formula, case, functional, remark, result
4H-SiC, "pair made of a fluorine interstitial and interstitial carbon, ground-state structure at each charge state q", hybrid DFT (HSE06), not checked against measurements, "Fermi level above E_V at which the stable charge state changes between -2 and -3, for a hydrostatic volume change of -1.5% 3.058 eV; Fermi level above E_V at which the stable charge state changes between -2 and -3, for a hydrostatic volume change of +1.5% 2.949 eV; ε(-2/-3) − E_VBM at -2% biaxial (001) strain 2.979 eV; ε(-2/-3) − E_VBM at +2% biaxial (001) strain 2.843 eV; (-2/-3) charge transition level above the VBM at -1% strain under uniaxial stress along [100], most favorable defect orientation 2.829 eV; (-2/-3) charge transition level above the VBM at +1% strain under uniaxial stress along [100], most favorable defect orientation 2.929 eV"
amorphous gallium-zinc oxide (1:5 Ga:Zn), "O atom (bonded to 1 Ga and 2 Zn; 2.87 Å from the defect) at an O vacancy (charge 0; the missing O was bonded to 1 Ga and 3 Zn; nearest metals Zn at 1.5 Å, Zn at 1.6 Å, Zn at 1.6 Å, Ga at 2.6 Å and Zn at 3.2 Å)", HSE06 on r²SCAN geometries, "such values missed their lab check; a learned potential made the glass; the sign means little, as η is near 1", C_Q (e²qQ/h) of ¹⁷O 4.98 MHz